First-principles data

At the r2SCAN level, C on Hf's site near the interface of monoclinic HfO2(001) on amorphous SiO2 (0.4 Å into the monoclinic HfO2 from interface 2, at a site bonded to 7 O) (remark: one site in one model; shallow levels aren't counted; includes a wider rearrangement of the stack; its depth differs with its charge) shows a stable charge q for EF at the VBM of monoclinic HfO2 of 1 e and a stable charge with the Fermi level at the CBM of monoclinic HfO2 of -2 e.